Al2Cu3GaTe6 (P31m) by r2SCAN → density 5.414 g/cm³, mean distance to the nearest neighbour 2.569 Å, lattice constant a 7.382 Å, lattice constant c 7.019 Å, mean distance from Ga to its 4 nearest neighbours 2.709 Å, mean distance from Al to its 4 nearest neighbours 2.675 Å
Ba2Pd3AgIn4 (C222), neutral Ba vacancy, 30-atom cell by r2SCAN+SOC → density of states within about 0.4 eV of the Fermi level 0.529 states/eV per atom